First-principles data

* OH-terminated amorphous HfO2 (6.7 OH nm⁻²), reaction [C8H11O2Si]* + HfCp(NMe2)3 → NMe2* + [C8H11O2Si]Hf(C5H5)(NMe2)2* (HfCp(NMe2)3 = (cyclopentadienyl)tris(dimethylamido)hafnium) at a full inhibitor layer of trimethoxy(phenyl)silane (bound by SiPh(OMe)3 + H* → SiC8H11O2* + CH4O; 2.5 per nm²), 1.19 nm² cell, gas at 10 Pa: transition-state theory on r²SCAN+rVV10 (remark: not checked against measurements; from a constrained structure, not a true saddle; one patch of a glass that a learned potential made; the final products' energy is unknown; with estimated vibrations) lg(r_net / s⁻¹) per site, competing pathways excluded, T = 150 °C -45.5, lg(r_net / s⁻¹) per site, competing pathways excluded, T = 250 °C -38.2, lg(r_net / s⁻¹) per site, competing pathways excluded, T = 350 °C -33.2
* β-Si3N4(0001) with 6.0 Si-H and 6.0 NH per nm², bis(ethylcyclopentadienyl)ruthenium adsorbed, 1.50 nm² cell: r²SCAN+rVV10 shortest carbon–hydrogen distance, from the molecule to the surface 2.45 angstrom, q_Bader of the adsorbed molecule -0.01 e
* pristine Ru(0001), reaction CoCp2 → C10H9Co* + H* (by C-H scission; CoCp2 = bis(cyclopentadienyl)cobalt) at a full inhibitor layer of (dimethylamino)trimethylsilane (bound by SiMe3(NMe2) → SiC5H14N* + ½ H2; 1.9 per nm²), 1.57 nm² cell: rev-vdW-DF2//r²SCAN+rVV10 (remark: not checked against measurements; an unconfirmed saddle; its electronic state is in doubt; the inhibitors move aside, over an unknown barrier) apparent barrier (transition state vs. separated reactants) 0.06 eV, reaction barrier from the adsorbed state 0.63 eV, ΔE‡ shift of the TS level by the inhibitor (inhibited − uninhibited, best site on each) 1.50 eV
* (110) face of molybdenum with a half monolayer of atomic oxygen adsorbed in threefold hollow positions (2×1 periodicity), reaction Ru(tmm)(CO)3 → C7H5O3Ru* + H* (by C-H scission, on the surface's metal atoms; Ru(tmm)(CO)3 = tricarbonyl(trimethylenemethane)ruthenium), 1.12 nm² cell: rev-vdW-DF2//r²SCAN+rVV10 (remark: not checked against measurements) reaction energy from the separated reactants to the adsorbed products -0.73 eV
* pristine Cu(111), reaction Hf(MeCp)2Me2 → Hf(MeCp)2Me* + Me* (Hf(MeCp)2Me2 = dimethylbis(methylcyclopentadienyl)hafnium), 1.48 nm² cell, gas at 10 Pa: transition-state theory on optB88-vdW//r²SCAN+rVV10 (remark: r2SCAN+rVV10 missed its lab check on sticking probabilities; the product can fall back, so it assumes a further step that takes 1 s) lg(r_net / s⁻¹) per site, competing pathways excluded, T = 150 °C -5.8, lg(r_net / s⁻¹) per site, competing pathways excluded, T = 250 °C -7.4, lg(r_net / s⁻¹) per site, competing pathways excluded, T = 350 °C -8.4, lg(r_net / s⁻¹) per site, competing pathways excluded, T = 450 °C -9.2
* clean (100)-oriented TiN surface, reaction [C4H9S]* + InCp → C5H5* + [C4H9S]In (InCp = (cyclopentadienyl)indium) at a full inhibitor layer of butanethiol (bound by BuSH → C4H9S* + ½ H2; 5.6 per nm²), 1.78 nm² cell, gas at 10 Pa: transition-state theory on r²SCAN+rVV10 (remark: not checked against measurements; from a constrained structure, not a true saddle; the final products' energy is unknown; the reference layer relaxed to a lower form; with estimated vibrations) lg(r_net / s⁻¹) per site, competing pathways excluded, T = 150 °C -40.0, lg(r_net / s⁻¹) per site, competing pathways excluded, T = 250 °C -32.3, lg(r_net / s⁻¹) per site, competing pathways excluded, T = 350 °C -27.0
* pristine Co(0001), reaction RuCp2 → Ru(C5H5)* + C5H5* (RuCp2 = bis(cyclopentadienyl)ruthenium), 0.84 nm² cell: RPBE//r²SCAN+rVV10 (remark: not checked against measurements) reaction energy from the separated reactants to the adsorbed products 0.34 eV
* bare W(110), reaction Si2Cl6 → Si2Cl5* + Cl* at a full inhibitor layer of butanethiol (bound by BuSH → C4H9S* + ½ H2; 6.1 per nm²), less one molecule per cell,, 1.48 nm² cell: rev-vdW-DF2//r²SCAN+rVV10 (remark: not checked against measurements; from a constrained structure, not a true saddle; the inhibitors move aside, over an unknown barrier; the reference layer relaxed to a lower form) apparent barrier (transition state vs. separated reactants) 1.80 eV, reaction barrier from the adsorbed state 2.26 eV, ΔE‡ shift of the TS level by the inhibitor (inhibited − uninhibited, best site on each) 2.33 eV